Calculated properties

When MoCl5 adsorbed on a full inhibitor layer of 3-hexyne (bound by hexyne → C6H9* + ½ H2; 3.4 per nm²) on bare W(110) slab (surface cell area 1.48 nm²) is calculated with transition-state theory on rev-vdW-DF2//r2SCAN+rVV10 (remark: not checked against measurements; each molecule is taken to wait as the bound ion; the adsorbed precursor is ionized, so this holds only at about one per cell; with estimated vibrations), the Arrhenius activation energy of molecular desorption (400 °C) is 1.09 eV, the log10 of the rate constant of molecular desorption in s⁻¹ (250 °C) is 6.3, the log10 of the rate constant of molecular desorption in s⁻¹ (400 °C) is 8.7 and the log10 of the rate constant of molecular desorption in s⁻¹ (550 °C) is 10.2.
We ran transition-state theory on ωB97M-V//r2SCAN+rVV10 on (benzene)(1,3-cyclohexadiene)ruthenium adsorbed on a full inhibitor layer of (dimethylamino)trimethylsilane (bound by SiMe3(NMe2) + H* → SiC3H9* + C2H7N; 0.7 per nm²) on amorphous SiO2 with a methylated surface, used as a model of SiOCH, having 2.8 Si-CH3 and 1.4 OH per square nanometer (surface cell area 1.45 nm²) (remark: not checked against measurements; one patch of a glass that a learned potential made; the slab may have a lower form; with estimated vibrations) and found that its Arrhenius activation energy of molecular desorption (250 °C) is 0.61 eV, its log10 of the rate constant of molecular desorption in s⁻¹ (150 °C) is 10.6, its log10 of the rate constant of molecular desorption in s⁻¹ (250 °C) is 12.0 and its log10 of the rate constant of molecular desorption in s⁻¹ (350 °C) is 13.0.
When H2 adsorbed on a full inhibitor layer of HCOOH (bound by HCOOH + NH2* → CHO2* + NH3; 4.3 per nm²) on amorphous Si3N4 with 4.3 NH2 and 4.3 NH per nm² (1.16 nm² cell) is calculated with transition-state theory on r2SCAN+rVV10 (remark: this method missed its lab check on layers' densities and losses; one patch of a glass that a learned potential made; the slab has a lower form), the Arrhenius activation energy of molecular desorption (250 °C) is 0.01 eV, the log10 of the prefactor of molecular desorption in s⁻¹ (250 °C) is 13.1, the log10 of the rate constant of molecular desorption in s⁻¹ (250 °C) is 13.0, the log10 of the rate constant of molecular desorption in s⁻¹ (350 °C) is 13.0 and the log10 of the rate constant of molecular desorption in s⁻¹ (450 °C) is 13.0.